Simulation summary

α-Al$_{2}$O$_{3}$ [R-3c, rhombohedral], $\mathrm{C_{O}}$, -1 charge state with 1 unpaired e⁻ by HSE06 → on-site force constant of C (softest direction) 13.8 eV/Å², on-site force constant of C (intermediate direction) 27.7 eV/Å², on-site force constant of C (stiffest direction) 35.5 eV/Å²
ZB AsGa, $\mathrm{C_{Ga}}$, q = +1 by r²SCAN → on-site force constant of C (in any direction) 10.4 eV/Å²
periclase (MgO), $\mathrm{C_{i}}$, charge state 0, 2 unpaired spins by HSE06 → on-site force constant of C (softest direction) 11.2 eV/Å², on-site force constant of C (intermediate direction) 11.2 eV/Å², on-site force constant of C (stiffest direction) 64.8 eV/Å²
cubic AlAs, $\mathrm{C_{Al}}$, q = -1 by PBEsol (remark: from a small supercell, whose images affect the defect strongly) → on-site force constant of C (in any direction) 8.8 eV/Å²
beta-Ga$_{2}$O$_{3}$, $\mathrm{C_{O}}$, O site (CN = 3, incl. 2 Ga_tet), net charge +4, off-site C after relaxation, interstitial-vacancy-pair-like by PBEsol (remark: rough, as an atom is too loosely held to be harmonic) → on-site force constant of C (softest direction) 10.3 eV/Å², on-site force constant of C (intermediate direction) 39.3 eV/Å², on-site force constant of C (stiffest direction) 61.9 eV/Å²
BN [F-43m], C on N's site, charge -1 by PBEsol → on-site force constant of C (in any direction) 44.2 eV/Å²
beta-Si3N4 [P63/m], C on N's site, 2c (on the threefold axis) N site, neutral, 1 unpaired electron by HSE06 → on-site force constant of C (softest direction) 8.1 eV/Å², on-site force constant of C (intermediate direction) 36.9 eV/Å², on-site force constant of C (stiffest direction) 37.0 eV/Å²
zincblende AsIn, $\mathrm{C_{In}}$, q = +1 by r²SCAN (remark: the host's gap nearly or wholly closes in this functional) → on-site force constant of C (in any direction) 9.2 eV/Å²
3C-SiC [F-43m] by r²SCAN → on-site force constant of C (in any direction) 25.4 eV/Å²
zincblende AsB, $\mathrm{C_{B}}$, neutral charge state with 1 unpaired electron by PBEsol (remark: rough, as its electronic state depends on the k-points; sensitive to a small gap between the defect's levels) → on-site force constant of C (softest direction) 14.0 eV/Å², on-site force constant of C (intermediate direction) 14.0 eV/Å², on-site force constant of C (stiffest direction) 14.1 eV/Å²
bixbyite In2O3 [Ia-3], C on In's site, C2-symmetric In site, charge +1, C relaxed off the site, like an interstitial beside a vacancy by r²SCAN (remark: rough, as an atom is too loosely held to be harmonic) → on-site force constant of C (softest direction) 23.8 eV/Å², on-site force constant of C (intermediate direction) 56.5 eV/Å², on-site force constant of C (stiffest direction) 69.7 eV/Å²
zincblende InP [F-43m, cubic], $\mathrm{C_{In}}$, neutral defect with 1 unpaired electron, carbon relaxed off-center by r²SCAN → on-site force constant of C (softest direction) 3.8 eV/Å², on-site force constant of C (intermediate direction) 17.4 eV/Å², on-site force constant of C (stiffest direction) 17.4 eV/Å²
wurtzite AlN [P6$_{3}$mc, hexagonal], $\mathrm{C_{Al}}$, net charge -1, off-centre C in the optimised geometry by r²SCAN → on-site force constant of C (softest direction) 16.4 eV/Å², on-site force constant of C (intermediate direction) 18.6 eV/Å², on-site force constant of C (stiffest direction) 22.4 eV/Å²
cubic BP, $\mathrm{C_{B}}$, q = +1 by HSE06 → on-site force constant of C (in any direction) 20.9 eV/Å²
zinc-blende GeSi [F-43m], C on Si's site, ordered model, neutral by r²SCAN → on-site force constant of C (in any direction) 12.4 eV/Å²
cubic GaSb, $\mathrm{C_{Sb}}$, q = -1 by r²SCAN → on-site force constant of C (in any direction) 12.2 eV/Å²
m-HfO$_{2}$, $\mathrm{C_{O}}$, O_3c site, defect charge +4, C relaxed to an interstitial-like position next to the vacated site by PBEsol → on-site force constant of C (softest direction) 5.6 eV/Å², on-site force constant of C (intermediate direction) 39.3 eV/Å², on-site force constant of C (stiffest direction) 47.0 eV/Å²
C [Fd-3m] by PBEsol → on-site force constant of C (in any direction) 45.1 eV/Å²